{"formula": "Cu2ZnIn2S5", "sg": "C2221", "case": "(051) surface", "xc": "r2SCAN", "surface energy [J/m2]": 0.56}
{"formula": "Mn₃Al₄", "sg": "#71", "xc": "revTPSS", "calculated band gap [eV]": 0.00}
{"formula": "Sr₃Pt₂Zn₃(041) slab", "sg": "#63", "xc": "r2SCAN", "work function [eV]": 2.55}
{"formula": "breyite (CaSiO₃)", "sg": "#2", "case": "(001) facet", "xc": "r²SCAN+rVV10", "semilocal electron affinity [eV]": 1.05, "semilocal ionisation energy [eV]": 6.56}